DFT results

r2SCAN+rVV10 run on Mo_5 cluster adsorbed on Ta(110), before reaction with the surface (remark: this method missed its lab check) finished: energy of the heaped or upright form less the flat-lying form = 1.20 eV
DFT (PBEsol) run on adsorbed cobalt cluster of 6 atoms on the clean Ti-terminated TiN(111) surface, before reaction with the surface (remark: the same calculation in r2SCAN+rVV10 missed its lab check; the slab's magnetism may be an artefact) finished: energy of the heaped or upright form less the flat-lying form = 1.72 eV